Computed values

SrCdF4 (R-3m), (11-20) surface, 7.9 Å film / HSE06@PBE / CBM depth below vacuum 2.24 eV
Sr2ZrTiO6 (I4/m, tetragonal), (100) surface, 11.2 Å film / PBE / CBM depth below vacuum 2.78 eV